When interstitial H near the interface of amorphous Al2O3 on SnO(001) (d = 0.2 Å from interface 1 into SnO, 1 O bond(s) for q = +1, 1 Sn bond(s) for q = -1) is calculated with HSE06+D3(BJ) (remark: one site in one model; this method missed its lab check), the Fermi-contact term A_iso for Sn-119, atom of highest spin density, q = 0 is -10193.9 MHz.